Q: What does r2SCAN+D3(BJ) give for a freestanding sheet of PdPtSTe (space group R3m) (4-layer stack)?
A: The avg. NN distance r_NN is 2.467 Å, the thickness between the outermost atoms is 22.73 Å and the avg. interlayer spacing is 6.326 Å.

Task: estimate the GGA-PBEsol result for the (110) face of Li4SrN2 (space group I4_1/amd) (d_slab = 5.3 Å).
Answer: avg. NN distance r_NN 1.969 Å, extent of the slab's atomic coordinates along the surface normal 5.268 Å and minimum distance between any two atoms 1.814 Å

Q: What does GGA-PBE give for the (11-20) surface of In2AsSb (space group R-3m) (4.1 Å film)?
A: The avg. NN distance r_NN is 2.720 Å, the extent of the slab's atomic coordinates along the surface normal is 2.815 Å and the minimum distance between any two atoms is 2.673 Å.

Q: What does GGA-PBEsol give for the (010) face of In3Sn (space group Cm) (d_slab = 11.0 Å)?
A: The avg. NN distance r_NN is 2.837 Å, the extent of the slab's atomic coordinates along the surface normal is 8.231 Å and the minimum distance between any two atoms is 2.809 Å.

Task: estimate the r²SCAN result for the (010) face of TiMo (space group Cmmm) (d_slab = 9.3 Å).
Answer: avg. NN distance r_NN 2.667 Å, extent of the slab's atomic coordinates along the surface normal 6.971 Å and minimum distance between any two atoms 2.665 Å

Q: What does GGA-PBE give for the (100) face of SnO2 (space group P4_2/nmc) (d_slab = 10.8 Å)?
A: The avg. NN distance r_NN is 2.078 Å, the extent of the slab's atomic coordinates along the surface normal is 9.362 Å and the minimum distance between any two atoms is 2.050 Å.

Q: What does GGA-PBE give for the (001) face of Sc5N4P (space group I4/m) (d_slab = 7.1 Å)?
A: The avg. NN distance r_NN is 2.213 Å, the extent of the slab's atomic coordinates along the surface normal is 5.718 Å and the minimum distance between any two atoms is 2.145 Å.

Task: estimate the GGA-PBE result for the (110) face of wilkmanite (Ni3Se4) (d_slab = 10.4 Å).
Answer: avg. NN distance r_NN 2.352 Å, extent of the slab's atomic coordinates along the surface normal 9.149 Å and minimum distance between any two atoms 2.287 Å